Co₂Cu₂Ni₃ (I4mm) by DFT (PBEsol) → length of lattice vector a 2.460 Å, lattice constant c 24.63 Å, density 9.383 g/cm^3, average nearest-neighbor distance ⟨d_NN⟩ 2.437 Å, shortest interatomic distance 2.423 Å
Y4ScSb5, (100) film, about 14 Å thick ({310} on the underlying cubic axes) by r2SCAN meta-GGA → average DOS within approximately ±0.2 eV of the Fermi level 0.117 states/eV per atom